Calculated properties

V_O + F near the interface of a-Al₂O₃ on a-SiO₂, 0.5 angstroms inside the SiO₂ (amorphous) from interface 1 | hybrid DFT (HSE06) (remark: one site in one model; includes a wider rearrangement of the stack; this method missed its lab check) | Et − Ev (+1/-1), a-Al₂O₃: 4.23 eV